We ran HSE06//r²SCAN+rVV10 on β-Si3N4(0001) with 6.0 Cl and 6.0 NH per nm² (remark: this level lies at the slab's back; a thin slab's edges, which may be those of its other face) and found that its CBM vs. vacuum is -2.04 eV.
When AlN(0001), with three F for every four top Al atoms is calculated with HSE06//r²SCAN+rVV10 (remark: the slab has an unscreened polarization field; this level lies at the slab's back; a thin slab's edges, which may be those of its other face), the CBM vs. vacuum is -5.04 eV.